Compound	System	Method	Remark	Log10 of the rate constant of the reaction from the adsorbed state in s⁻¹ (250 °C)
clean (0001) surface of ruthenium	reaction Cu(dmap)2 → Cu(dmap)* + dmap* (Cu(dmap)2 = bis(1-dimethylamino-2-propoxo)copper), 1.57 nm² slab cell, gas phase at 10 Pa	transition-state theory on rev-vdW-DF2//r2SCAN+rVV10	this method missed its lab check on sticking probabilities; a higher saddle may lie on the way; the adsorbed molecule has a nearly broken bond; with estimated vibrations	1.8
clean (100) surface of copper	reaction [C6H6N]* + Hf(NMe2)4 → NMe2* + [C6H6N]Hf(NMe2)3 (Hf(NMe2)4 = tetrakis(dimethylamido)hafnium) at a full inhibitor layer of aniline (bound by aniline → C6H6N* + ½ H2; 3.9 per nm²), 1.01 nm² slab cell, gas phase at 10 Pa	transition-state theory on rev-vdW-DF2//r2SCAN+rVV10	not checked against measurements; a surface atom is drawn up, over an unknown barrier; an inhibitor lifts off the surface, over an unknown barrier; an unconfirmed saddle; with estimated vibrations	-9.2